Computed values

monoclinic ZrO2 (P21/c, #14), (Ca_Zr + Ta_Zr) complex, charge 0, spin 1/2, about C1 symmetry, nucleus: Zr with 7 O at 2.07 to 2.22 Å, 2.22 Å from the atom with the most spin by DD-PBE0 on HSE06 geometries (remark: this charge is never the stable one) -> ⁹¹Zr quadrupole coupling constant CQ -29.7 MHz, ∫(ρ↑ − ρ↓) dV over the atom's Voronoi cell -0.014 electrons